{"formula": "amorphous InGaZnO4 quenched at 3 K/ps", "case": "O atom (bonded to 2 Ga and 1 Zn; 3.30 Å from the defect) at interstitial H (charge +1; as a hydroxyl; nearest metals Zn at 2.4 Å, Zn at 2.5 Å, In at 2.6 Å, Ga at 2.9 Å and In at 3.0 Å)", "xc": "r2SCAN meta-GGA", "remark": "such values missed their lab check; a learned potential made the glass; includes a lasting rearrangement of the glass", "¹⁷O quadrupolar coupling constant C_Q [MHz]": 5.10, "η_Q": 0.75}